Relaxed structures from a DFT study of interstitial O near the interface of amorphous HfO2 on amorphous InGa3Zn2O8

They can include metastable forms and reference structures, such as a clean host or a free molecule. Learned potentials proposed many of the starting structures, and made any amorphous part.

A periodic cell (Ga30Hf40In10O161Zn20, charge -2), relaxed in r2SCAN:
261
Lattice="11 0 0 0 11 0 0 0 25.96" pbc="T T T"
O 6.238 8.45 0.033
Ga 0.849 4.869 0.18
O 0.632 1.346 0.388
Ga 1.793 9.373 0.557
O 4.5 5.764 0.745
O 4.266 10.99 0.668
O 10.261 5.852 0.943
O 0.457 8.118 0.861
O 3.415 8.463 0.92
Zn 4.772 1.885 0.993
In 9.745 2.439 1.1
O 7.707 9.972 1.327
Zn 7.294 0.858 1.722
O 1.812 5.522 1.667
O 7.153 5.854 1.718
Zn 7.059 7.975 1.784
In 9.791 9.794 1.825
O 1.052 10.383 1.949
Ga 1.402 1.294 2.148
O 6.23 2.594 2.145
Zn 5.716 4.547 2.095
Ga 4.491 9.764 2.094
O 3.155 2.022 2.178
Ga 0.491 6.777 2.271
O 8.989 7.761 2.347
O 0.58 3.033 2.394
O 9.357 0.851 2.466
O 8.874 3.722 2.533
Ga 8.868 5.608 2.539
In 3.462 6.747 2.471
Zn 2.602 3.835 2.681
O 5.222 8.063 2.857
O 5.762 0.037 2.972
O 1.703 7.85 3.147
O 4.23 4.848 3.352
O 3.342 10.16 3.485
Zn 7.579 2.833 3.644
O 10.573 5.793 3.555
Zn 4.055 1.003 3.717
Ga 1.504 9.655 3.736
Ga 0.142 4.063 3.909
O 10.308 9.612 3.962
O 1.177 0.751 4.076
O 8.159 6.004 4.308
In 10.087 0.76 4.51
O 1.88 4.265 4.543
In 9.053 7.914 4.499
Ga 6.737 10.617 4.455
Ga 5.463 7.823 4.709
O 7.098 8.852 4.674
O 3.477 6.843 4.822
O 8.012 0.939 4.909
O 10.171 2.938 4.995
O 6.587 3.512 5.09
Ga 3.47 4.993 5.146
O 3.667 1.999 5.251
Ga 7.224 5.124 5.593
O 1.622 9.268 5.578
O 5.896 6.375 5.718
O 5.847 0.219 5.944
In 1.91 1.236 6.038
Ga 2.753 7.958 6.083
Zn 5.066 2.866 6.198
O 4.567 8.621 6.294
O 9.716 7.865 6.448
O 10.838 0.278 6.532
Zn 0.036 9.241 6.695
Ga 7.463 1.066 6.759
Ga 10.336 3.368 6.781
O 4.074 4.503 6.817
O 10.553 5.138 7.101
Ga 4.757 10.294 7.077
O 0.989 2.664 7.255
O 7.971 5.045 7.29
O 3.068 10.983 7.349
Zn 5.626 7.147 7.429
O 9.032 2.23 7.539
O 6.303 2.253 7.588
Ga 9.123 6.522 7.588
O 2.043 7.307 7.633
O 8.326 10.665 7.703
Ga 9.923 0.554 8.164
Zn 0.923 5.766 8.2
O 7.405 7.518 8.18
O 5.828 10.222 8.537
O 0.464 9.718 8.602
In 7.653 3.488 8.833
Ga 4.161 4.617 8.774
Ga 7.493 9.292 8.791
O 4.53 6.599 8.905
Ga 2.244 10.331 8.882
Zn 1.64 2.703 8.983
Zn 5.379 1.407 9.071
O 3.687 2.83 9.062
O 10.277 6.79 9.124
Ga 2.805 7.309 9.401
O 5.955 4.545 9.525
O 2.334 5.387 9.55
O 3.45 9.073 9.462
O 1.8 0.791 9.831
O 9.904 0.927 9.964
Ga 10.787 8.613 9.964
O 9.003 9.125 9.972
O 7.055 1.818 10.136
O 9.139 4.028 10.202
In 6.327 6.515 10.21
O 4.461 0.506 10.418
O 6.472 8.749 10.477
Ga 9.625 5.757 10.569
O 1.355 7.751 10.599
Ga 4.85 9.735 10.607
O 1.153 3.107 10.773
Ga 8.37 0.832 11.019
Zn 0.478 0.409 11.119
In 3.197 2.002 11.088
O 8.198 6.713 11.105
Ga 1.837 4.763 11.453
O 3.572 4.021 11.628
Ga 8.053 8.621 11.618
O 10.978 5.281 11.702
O 0.127 9.573 11.812
Zn 6.444 2.483 11.915
O 5.137 6.586 11.91
In 10.132 3.153 12.027
O 8.268 10.424 12.163
O 4.394 9.258 12.316
O 8.341 2.016 12.485
Ga 1.134 8.051 12.508
Ga 4.739 4.983 12.589
O 5.842 0.829 12.812
O 10.917 1.272 12.759
O 2.118 6.298 12.824
O 2.781 1.051 12.854
O 6.169 3.944 13.07
Zn 5.661 8.053 13.167
Zn 10.013 10.464 13.227
O 1.267 3.7 13.344
O 10.551 7.371 13.348
O 7.569 8.108 13.319
Zn 4.193 10.805 13.399
O 9.67 4.247 13.833
Hf 0.26 5.516 13.872
Hf 1.454 1.865 14.088
O 2 8.513 14.142
Hf 7.226 0.854 14.232
O 4.297 5.218 14.427
Zn 8.905 7.405 14.513
Hf 3.19 6.936 14.722
O 8.88 10.721 14.778
O 4.967 7.904 14.993
O 5.629 2.091 15.116
Hf 5.787 4.067 15.145
O 0.571 10.99 15.101
O 3.4 10.555 15.273
O 8.367 2.214 15.401
O 1.68 5.666 15.395
O 6.097 10.611 15.42
O 2.847 2.276 15.584
O 10.118 5.982 15.645
O 0.154 2.432 15.657
O 7.385 5.105 15.662
Hf 9.225 4.061 15.849
Hf 1.684 9.57 15.958
Hf 9.892 0.897 16.075
O 7.991 7.927 16.156
Hf 4.479 0.923 16.281
Hf 6.189 8.845 16.442
O 2.727 7.688 16.627
O 0.042 8.209 16.701
Hf 1.759 3.053 17.143
O 5.416 4.111 17.149
Hf 0.719 6.313 17.069
O 10.981 4.203 17.153
O 10.05 10.45 17.51
O 5.502 7.233 17.63
O 5.941 1.254 17.703
Hf 9.174 8.545 17.726
O 2.282 10.264 17.744
O 8.468 4.32 17.773
Hf 6.88 5.651 17.847
O 9.504 1.905 17.899
O 4.922 9.785 17.898
O 3.494 1.996 17.965
O 2.216 4.871 18.04
O 7.479 9.686 17.961
Hf 3.697 8.129 18.422
O 1.014 1.814 18.533
O 8.275 6.897 18.706
Hf 5.283 2.902 18.832
Hf 10.056 3.7 18.939
O 10.786 5.845 18.941
O 1.673 7.59 19.003
Hf 10.07 0.48 19.234
Hf 6.419 10.975 19.228
Hf 2.671 0.537 19.303
O 6.153 4.799 19.529
O 10.147 8.494 19.562
O 3.851 6.511 19.701
O 6.918 2.143 19.846
Hf 1.792 5.671 19.908
O 4.617 0.968 20.036
O 3.243 9.476 20.086
O 0.791 10.811 20.129
O 8.366 10.863 20.14
O 0.752 3.948 20.346
O 8.891 4.589 20.338
O 9.878 2.125 20.477
O 4.192 3.495 20.464
Hf 9.474 6.575 20.451
Hf 0.971 8.816 20.526
O 6.135 9.785 20.952
O 2.351 1.641 21.145
Hf 4.74 5.376 21.206
Hf 7.575 3.347 21.287
O 0.406 6.845 21.298
O 8.06 7.744 21.35
Hf 0.561 2.342 21.54
O 2.656 5.635 21.757
Hf 8.098 9.691 21.815
Hf 4.362 9.087 21.862
O 10.273 9.53 21.947
Hf 4.204 2.036 21.995
O 5.291 7.234 22.041
O 6.623 4.963 22.061
O 2.285 8.482 22.166
O 6.211 2.186 22.53
O 4.221 10.993 22.538
O 9.132 5.794 22.551
O 8.691 2.846 22.924
O 4.222 4.003 22.926
Hf 7.233 6.743 22.98
O 0.485 3.512 23.145
Hf 1.624 6.801 23.077
O 0.425 0.971 23.242
O 7.162 8.78 23.498
O 8.663 10.809 23.506
Hf 10.658 10.189 23.757
Hf 9.663 4.38 23.853
O 3.165 1.735 24.044
O 0.319 8.236 23.98
O 4.258 8.947 24.023
Hf 7.096 2.24 24.409
O 3.081 6.384 24.425
O 0.296 5.818 24.517
O 5.774 6.001 24.488
Hf 3.916 10.882 24.568
O 6.059 0.352 24.71
Hf 1.271 2.196 24.679
Hf 4.131 4.51 24.804
O 8.401 6.722 24.805
O 8.025 3.982 25.041
O 1.904 10.312 24.957
Hf 7.488 9.992 25.159
O 5.422 3.037 25.426
Hf 10.172 7.38 25.396
Hf 4.61 7.483 25.369
O 10.662 3.509 25.529
O 2.319 3.843 25.487
O 9.594 9.454 25.508
Zn 7.188 5.514 25.815
O 8.207 1.314 25.888

A periodic cell (Ga30Hf40In10O161Zn20), relaxed in r2SCAN:
261
Lattice="11 0 0 0 11 0 0 0 25.96" pbc="T T T"
O 6.264 8.398 0.013
Ga 0.862 4.84 0.185
O 0.637 1.335 0.386
Ga 1.804 9.364 0.552
O 4.513 5.738 0.737
O 4.274 10.987 0.665
O 10.275 5.836 0.943
O 0.477 8.104 0.85
O 3.433 8.453 0.91
Zn 4.777 1.883 0.987
In 9.749 2.433 1.096
O 7.704 9.96 1.311
Zn 7.294 0.851 1.705
O 1.83 5.519 1.663
O 7.177 5.859 1.706
Zn 7.077 7.971 1.78
In 9.795 9.799 1.816
O 1.062 10.38 1.946
Ga 1.417 1.298 2.133
O 6.228 2.617 2.137
Zn 5.711 4.568 2.069
Ga 4.5 9.771 2.091
O 3.169 2.03 2.183
Ga 0.509 6.78 2.264
O 9.017 7.773 2.34
O 0.601 3.041 2.378
O 9.351 0.851 2.466
O 8.904 3.728 2.544
Ga 8.893 5.617 2.526
In 3.47 6.764 2.46
Zn 2.631 3.847 2.688
O 5.234 8.078 2.851
O 5.778 0.056 2.972
O 1.716 7.855 3.153
O 4.244 4.896 3.368
O 3.357 10.162 3.49
Zn 7.563 2.872 3.617
O 10.593 5.806 3.555
Zn 4.066 1.01 3.708
Ga 1.512 9.663 3.728
Ga 0.164 4.076 3.879
O 10.317 9.634 3.973
O 1.183 0.765 4.07
O 8.182 6.042 4.293
In 10.099 0.788 4.5
In 9.072 7.944 4.494
Ga 6.761 10.648 4.451
O 1.899 4.28 4.553
Ga 5.461 7.876 4.702
O 7.112 8.883 4.684
O 8.038 0.966 4.926
O 3.48 6.899 4.864
O 10.222 2.969 5.01
O 6.614 3.546 5.098
Ga 3.472 5.048 5.15
O 3.691 1.973 5.27
Ga 7.219 5.18 5.553
O 1.624 9.327 5.589
O 5.906 6.436 5.714
O 5.879 0.25 5.952
In 1.916 1.237 6.023
Ga 2.768 8.033 6.106
Zn 5.071 2.897 6.174
O 4.585 8.689 6.324
O 9.743 7.909 6.462
O 10.834 0.33 6.567
Zn 0.032 9.317 6.702
Ga 7.473 1.105 6.751
Ga 10.429 3.411 6.776
O 4.101 4.544 6.818
Ga 4.756 10.379 7.084
O 10.533 5.163 7.249
O 1.059 2.69 7.265
O 7.942 5.177 7.276
O 3.049 0.003 7.391
Zn 5.661 7.236 7.407
O 6.329 2.313 7.569
O 9.1 2.318 7.57
Ga 9.117 6.614 7.617
O 2.044 7.454 7.695
O 8.333 10.758 7.775
Ga 9.941 0.635 8.218
Zn 0.924 5.904 8.227
O 7.414 7.638 8.22
O 5.803 10.38 8.575
In 7.696 3.596 8.686
Ga 4.218 4.681 8.748
O 0.423 9.807 8.671
Ga 7.465 9.413 8.841
O 4.548 6.665 8.881
Ga 2.223 10.355 8.913
Zn 1.713 2.7 8.982
Zn 5.519 1.464 9.139
O 3.751 2.893 9.064
O 10.213 6.884 9.207
Ga 2.848 7.401 9.436
O 2.35 5.485 9.548
O 6.016 4.627 9.57
O 3.46 9.179 9.621
O 1.926 0.823 9.929
Ga 10.733 8.681 10.017
O 9.941 1.001 10.051
O 7.187 2.025 10.093
O 8.961 9.32 10.111
In 6.337 6.645 10.177
O 8.879 4.14 10.454
O 6.446 8.838 10.469
O 1.343 7.814 10.618
O 4.767 0.697 10.693
Ga 9.569 5.853 10.68
Ga 4.88 9.881 10.704
O 1.194 3.158 10.766
Ga 8.34 0.927 11.024
In 3.33 2.111 11.061
Zn 0.538 0.42 11.178
O 8.162 6.849 11.172
Ga 1.855 4.867 11.356
Zn 7.237 3.465 11.562
O 3.561 4.127 11.608
O 10.992 5.3 11.69
Ga 7.974 8.795 11.679
O 5.112 6.714 11.873
O 0.069 9.577 11.869
In 10.3 3.127 12.06
O 7.743 10.663 12.217
O 8.328 2.094 12.52
Ga 4.748 5.091 12.522
Ga 1.117 8.021 12.514
O 4.696 9.428 12.45
O 2.403 0.329 12.812
O 10.926 1.266 12.832
O 2.111 6.295 12.834
O 6.232 4.126 12.974
O 3.379 1.447 13.075
Zn 5.768 8.013 13.224
O 1.225 3.608 13.385
O 10.601 7.357 13.419
O 7.659 8.226 13.384
Zn 10.307 10.396 13.457
O 9.662 4.215 13.807
Zn 3.586 9.97 13.794
Hf 0.266 5.46 13.881
Hf 7.403 0.806 14.09
Hf 1.578 1.798 14.13
O 2.084 8.563 14.098
O 4.304 5.245 14.368
Zn 8.95 7.425 14.561
O 5.75 2.035 14.737
Hf 3.161 6.888 14.741
O 8.889 10.666 14.763
Hf 5.738 4.019 15.047
O 4.882 7.978 14.963
O 0.497 10.77 15.046
O 8.468 2.135 15.338
O 6.083 10.61 15.269
O 1.664 5.626 15.388
O 3.02 2.449 15.546
O 3.24 10.617 15.55
O 7.32 5.074 15.596
O 10.079 5.936 15.623
O 0.421 2.157 15.771
Hf 9.116 4.085 15.812
Hf 9.93 0.845 16.112
Hf 4.585 1.007 16.117
O 7.94 7.877 16.167
Hf 1.517 9.447 16.182
Hf 6.16 8.869 16.439
O 2.676 7.665 16.618
O 10.969 8.091 16.714
O 5.396 3.948 17.032
O 10.94 4.1 17.06
Hf 0.67 6.187 17.091
Hf 1.817 2.983 17.161
O 5.459 7.182 17.539
O 10.134 10.374 17.503
O 5.933 1.208 17.615
O 8.422 4.27 17.726
Hf 6.836 5.63 17.805
Hf 9.121 8.491 17.752
O 9.502 1.825 17.887
O 3.484 1.872 17.918
O 4.931 9.708 17.933
O 7.487 9.711 17.895
O 2.13 10.077 17.914
O 2.169 4.827 18.025
Hf 3.669 8.08 18.443
O 1.027 1.763 18.577
O 8.222 6.848 18.692
Hf 5.266 2.843 18.805
Hf 10.037 3.64 18.906
O 10.736 5.759 18.91
O 1.642 7.511 19.002
Hf 6.4 10.944 19.223
Hf 10.07 0.415 19.256
Hf 2.667 0.493 19.331
O 6.062 4.773 19.423
O 10.124 8.435 19.552
O 3.829 6.457 19.679
O 6.91 2.096 19.795
Hf 1.771 5.618 19.93
O 4.626 0.928 20.002
O 3.25 9.419 20.102
O 8.355 10.804 20.12
O 0.765 10.786 20.203
O 0.717 3.896 20.325
O 8.846 4.526 20.277
O 4.178 3.44 20.436
O 9.843 2.079 20.463
Hf 9.452 6.5 20.455
Hf 0.957 8.768 20.524
O 6.13 9.741 20.926
O 2.36 1.599 21.139
Hf 4.738 5.321 21.18
Hf 7.606 3.248 21.288
O 0.397 6.783 21.279
O 8.043 7.683 21.323
Hf 0.551 2.279 21.525
O 2.653 5.583 21.752
Hf 8.089 9.628 21.808
Hf 4.365 9.042 21.869
O 10.255 9.456 21.939
Hf 4.207 2.006 22.002
O 6.635 4.898 21.983
O 5.283 7.175 22.02
O 2.276 8.432 22.154
O 6.223 2.134 22.506
O 9.129 5.723 22.495
O 4.229 10.959 22.526
O 8.705 2.793 22.931
O 4.241 3.968 22.904
Hf 7.224 6.677 22.954
O 0.482 3.465 23.121
Hf 1.626 6.756 23.081
O 0.419 0.928 23.231
O 7.157 8.718 23.478
O 8.655 10.759 23.486
Hf 10.651 10.146 23.741
Hf 9.667 4.355 23.852
O 3.17 1.712 24.02
O 0.334 8.203 23.978
O 4.259 8.918 24.019
Hf 7.104 2.204 24.406
O 3.092 6.351 24.413
O 0.3 5.784 24.508
O 5.784 5.961 24.468
Hf 3.923 10.858 24.56
O 6.069 0.314 24.701
Hf 1.271 2.165 24.664
Hf 4.138 4.475 24.787
O 8.439 6.653 24.753
O 8.02 3.956 25.023
O 1.916 10.303 24.954
Hf 7.487 9.945 25.142
O 5.424 3.003 25.406
Hf 10.182 7.353 25.393
Hf 4.621 7.452 25.36
O 10.668 3.489 25.52
O 2.325 3.814 25.474
O 9.592 9.42 25.495
Zn 7.205 5.498 25.806
O 8.214 1.304 25.887

A periodic cell (Ga30Hf40In10O161Zn20), relaxed in r2SCAN:
261
Lattice="11 0 0 0 11 0 0 0 25.96" pbc="T T T"
O 6.261 8.398 0.013
Ga 0.86 4.839 0.185
O 0.636 1.334 0.386
Ga 1.802 9.364 0.552
O 4.511 5.737 0.736
O 4.272 10.987 0.664
O 10.273 5.835 0.943
O 0.474 8.104 0.851
O 3.432 8.453 0.91
Zn 4.775 1.883 0.988
In 9.747 2.433 1.097
O 7.702 9.96 1.311
Zn 7.293 0.851 1.705
O 1.828 5.519 1.663
O 7.175 5.858 1.706
Zn 7.075 7.97 1.779
In 9.794 9.798 1.816
O 1.061 10.38 1.946
Ga 1.415 1.298 2.133
O 6.227 2.617 2.137
Zn 5.709 4.567 2.069
Ga 4.499 9.771 2.091
O 3.167 2.03 2.183
Ga 0.508 6.78 2.264
O 9.015 7.773 2.34
O 0.599 3.041 2.378
O 9.349 0.85 2.466
O 8.902 3.728 2.544
Ga 8.891 5.617 2.526
In 3.469 6.764 2.46
Zn 2.63 3.846 2.689
O 5.232 8.077 2.851
O 5.777 0.056 2.972
O 1.715 7.855 3.154
O 4.243 4.896 3.368
O 3.356 10.162 3.49
Zn 7.561 2.872 3.617
O 10.591 5.806 3.555
Zn 4.065 1.01 3.708
Ga 1.511 9.662 3.728
Ga 0.162 4.075 3.879
O 10.316 9.634 3.973
O 1.181 0.765 4.069
O 8.18 6.041 4.293
In 10.097 0.788 4.5
In 9.07 7.943 4.494
Ga 6.759 10.647 4.451
O 1.897 4.28 4.554
Ga 5.46 7.876 4.702
O 7.11 8.883 4.684
O 8.036 0.965 4.927
O 3.479 6.898 4.864
O 10.22 2.968 5.01
O 6.612 3.545 5.098
Ga 3.471 5.047 5.15
O 3.689 1.972 5.27
Ga 7.218 5.179 5.553
O 1.623 9.328 5.589
O 5.905 6.435 5.714
O 5.877 0.25 5.952
In 1.914 1.234 6.022
Ga 2.767 8.033 6.106
Zn 5.07 2.896 6.174
O 4.583 8.689 6.324
O 9.742 7.907 6.462
O 10.832 0.329 6.566
Zn 0.031 9.316 6.701
Ga 7.472 1.103 6.751
Ga 10.428 3.409 6.776
O 4.1 4.543 6.818
Ga 4.755 10.378 7.084
O 10.531 5.162 7.25
O 1.058 2.688 7.265
O 7.94 5.176 7.276
O 3.048 0.003 7.392
Zn 5.66 7.235 7.407
O 6.327 2.312 7.569
O 9.099 2.316 7.57
Ga 9.116 6.613 7.617
O 2.043 7.454 7.695
O 8.332 10.756 7.775
Ga 9.94 0.633 8.218
Zn 0.924 5.903 8.226
O 7.413 7.637 8.221
O 5.802 10.379 8.575
In 7.695 3.595 8.685
Ga 4.217 4.68 8.748
O 0.421 9.807 8.67
Ga 7.464 9.412 8.841
O 4.547 6.664 8.881
Ga 2.222 10.354 8.913
Zn 1.712 2.699 8.982
Zn 5.516 1.464 9.139
O 3.75 2.892 9.065
O 10.211 6.883 9.207
Ga 2.846 7.4 9.436
O 2.348 5.484 9.548
O 6.015 4.625 9.57
O 3.458 9.178 9.621
O 1.924 0.822 9.929
Ga 10.731 8.68 10.016
O 9.939 1 10.051
O 7.185 2.025 10.093
O 8.96 9.319 10.112
In 6.336 6.644 10.176
O 8.877 4.139 10.453
O 6.444 8.837 10.469
O 1.341 7.814 10.618
O 4.765 0.696 10.693
Ga 9.568 5.852 10.679
Ga 4.878 9.88 10.704
O 1.192 3.157 10.765
Ga 8.337 0.926 11.024
In 3.328 2.11 11.062
Zn 0.536 0.42 11.177
O 8.161 6.848 11.173
Ga 1.854 4.867 11.356
Zn 7.236 3.465 11.561
O 3.559 4.126 11.607
O 10.99 5.3 11.69
Ga 7.973 8.794 11.679
O 5.112 6.712 11.873
O 0.068 9.576 11.87
In 10.298 3.126 12.059
O 7.74 10.662 12.217
O 4.693 9.426 12.449
O 8.327 2.093 12.519
Ga 4.747 5.089 12.522
Ga 1.115 8.02 12.513
O 2.405 0.331 12.812
O 10.926 1.266 12.832
O 2.109 6.295 12.833
O 6.23 4.124 12.974
O 3.381 1.449 13.079
Zn 5.767 8.012 13.224
O 1.225 3.609 13.385
O 10.599 7.356 13.419
O 7.657 8.226 13.384
Zn 10.306 10.395 13.458
O 9.662 4.214 13.807
Zn 3.585 9.97 13.794
Hf 0.265 5.46 13.88
Hf 7.402 0.805 14.09
Hf 1.578 1.799 14.13
O 2.083 8.562 14.098
O 4.302 5.245 14.367
Zn 8.949 7.424 14.561
O 5.75 2.035 14.738
Hf 3.159 6.888 14.74
O 8.888 10.666 14.763
Hf 5.736 4.018 15.048
O 4.88 7.978 14.963
O 0.496 10.77 15.046
O 8.467 2.135 15.337
O 6.082 10.609 15.268
O 1.662 5.626 15.388
O 3.02 2.45 15.546
O 3.239 10.617 15.55
O 7.318 5.073 15.596
O 10.077 5.935 15.623
O 0.421 2.156 15.771
Hf 9.114 4.085 15.811
Hf 9.929 0.844 16.112
Hf 4.584 1.006 16.117
O 7.938 7.876 16.166
Hf 1.515 9.446 16.182
Hf 6.158 8.868 16.439
O 2.675 7.665 16.618
O 10.968 8.091 16.714
O 5.394 3.948 17.033
O 10.939 4.099 17.06
Hf 0.668 6.186 17.091
Hf 1.815 2.983 17.162
O 5.458 7.181 17.539
O 10.133 10.373 17.502
O 5.932 1.207 17.615
O 8.421 4.269 17.726
Hf 6.834 5.629 17.806
Hf 9.119 8.491 17.752
O 9.5 1.824 17.887
O 3.482 1.872 17.918
O 4.93 9.707 17.932
O 7.485 9.71 17.895
O 2.128 10.077 17.914
O 2.167 4.826 18.024
Hf 3.667 8.079 18.443
O 1.026 1.762 18.577
O 8.221 6.848 18.692
Hf 5.265 2.842 18.805
Hf 10.036 3.64 18.906
O 10.734 5.759 18.91
O 1.641 7.51 19.002
Hf 6.398 10.943 19.223
Hf 10.069 0.414 19.255
Hf 2.665 0.492 19.331
O 6.061 4.772 19.423
O 10.123 8.435 19.552
O 3.828 6.456 19.679
O 6.909 2.096 19.795
Hf 1.77 5.618 19.93
O 4.625 0.928 20.002
O 3.249 9.418 20.101
O 8.353 10.803 20.12
O 0.763 10.786 20.203
O 0.715 3.895 20.324
O 8.845 4.526 20.278
O 4.176 3.439 20.436
O 9.842 2.078 20.462
Hf 9.45 6.5 20.455
Hf 0.955 8.767 20.524
O 6.128 9.74 20.925
O 2.359 1.599 21.138
Hf 4.736 5.32 21.18
Hf 7.604 3.248 21.288
O 0.396 6.782 21.279
O 8.041 7.683 21.323
Hf 0.55 2.278 21.524
O 2.651 5.583 21.752
Hf 8.087 9.628 21.808
Hf 4.363 9.041 21.869
O 10.253 9.455 21.939
Hf 4.206 2.005 22.002
O 6.634 4.898 21.983
O 5.282 7.175 22.02
O 2.274 8.432 22.153
O 6.222 2.134 22.506
O 9.127 5.723 22.496
O 4.229 10.959 22.526
O 8.703 2.792 22.93
O 4.239 3.968 22.904
Hf 7.223 6.677 22.955
O 0.481 3.464 23.12
Hf 1.625 6.756 23.081
O 0.418 0.927 23.23
O 7.154 8.719 23.477
O 8.654 10.758 23.486
Hf 10.65 10.145 23.741
Hf 9.666 4.354 23.851
O 3.168 1.711 24.019
O 0.333 8.202 23.978
O 4.257 8.917 24.019
Hf 7.102 2.204 24.407
O 3.091 6.35 24.413
O 0.298 5.783 24.508
O 5.782 5.961 24.467
Hf 3.921 10.857 24.56
O 6.068 0.314 24.7
Hf 1.27 2.164 24.664
Hf 4.136 4.475 24.788
O 8.436 6.656 24.753
O 8.019 3.957 25.021
O 1.914 10.303 24.953
Hf 7.486 9.945 25.142
O 5.423 3.003 25.406
Hf 10.181 7.352 25.394
Hf 4.619 7.451 25.36
O 10.667 3.488 25.519
O 2.323 3.814 25.474
O 9.591 9.42 25.495
Zn 7.204 5.498 25.805
O 8.213 1.305 25.887
